When an O atom (bonded to 2 In and 1 Ga; 3.22 Å from the defect) at interstitial H (charge -1; as H on metal; nearest metals Ga at 1.6 Å, Zn at 2.0 Å, Ga at 2.7 Å, Ga at 2.8 Å and Zn at 3.0 Å) in amorphous InGaZnO4 (cooled at 3 K/ps) is calculated with r²SCAN (remark: not checked against measurements; a learned potential made the glass; usually not the lowest form at this charge; without the cell's charged background, about 0.2 eV higher per unit of positive charge; with the core hole its sign may differ), the O 1s BE shift (initial state only) vs. mean O BE of the defect-free film is 0.02 eV and the initial-state chemical shift of the O 1s XPS binding energy from the same atom's defect-free value is 0.23 eV. We ran r²SCAN on an O atom (bonded to 2 In and 1 Ga; 2.49 Å from the defect) at an O vacancy (charge +2; the missing O was bonded to 1 In, 1 Ga and 2 Zn; nearest metals Zn at 1.8 Å, In at 2.1 Å, Zn at 2.5 Å, Ga at 2.7 Å and Zn at 3.1 Å) in a-In–Ga–Zn–O with cation ratio In:Ga:Zn = 2:1:3 (remark: not checked against measurements; a learned potential made the glass; includes a lasting rearrangement of the glass; without the cell's charged background, about 0.2 eV higher per unit of positive charge; with the core hole its sign may differ) and found that its O 1s BE shift (initial state only) vs. mean O BE of the defect-free film is 0.55 eV and its initial-state chemical shift of the O 1s XPS binding energy from the same atom's defect-free value is 0.42 eV.